formula  case  method  result
polar orthorhombic ZrO2 (space group 29) with cation-site Sc at 6.25% and compensating O vacancies on 1.56% of the O sublattice  in-plane lattice fixed to the polar phase's (001) plane at +3% biaxial strain, most stable orientation of this phase, one Zr30Sc2O63 special quasirandom structure  r2SCAN+rVV10  average Bader charge per Sc atom 2.12 e; average Bader charge per Zr atom 2.69 e; average Bader charge per O atom -1.35 e
antipolar orthorhombic Pbca ZrO2 with a scandium cation fraction of 12.5% and a compensating oxygen-vacancy concentration of 3.12% of O sites  fully relaxed Zr28Sc4O62 supercell, one special quasi-random structure  r2SCAN+rVV10  average Bader charge per Sc atom 2.12 e; average Bader charge per Zr atom 2.68 e; average Bader charge per O atom -1.35 e
polar orthorhombic Hf0.5Zr0.5O2 (space group 29) with cation-site Sc at 6.25% and compensating O vacancies on 1.56% of the O sublattice  (001) thin film under +2% biaxial strain, one quasirandom Hf15Zr15Sc2O63 supercell  r2SCAN+rVV10  average Bader charge per Sc atom 2.12 e; average Bader charge per Hf atom 2.73 e; average Bader charge per Zr atom 2.69 e; average Bader charge per O atom -1.36 e